| Compound | Space group | Theory | Result |
|---|---|---|---|
| AgZn₂GaSe₄ (silver zinc gallium selenide) | I4̄2m, tetragonal | r²SCAN | m_h* (ab plane) 0.83 m_e; hole mass parallel to the c-axis 0.78 m_e |
| NbS₂F₂ | P1̄, triclinic | r2SCAN+rVV10 | electron effective mass at 19° from the a axis 1.2 m_e; m_e* at 11° from [111̄] 6.4 m_e; m_e* at 17° from [111] 12 m_e |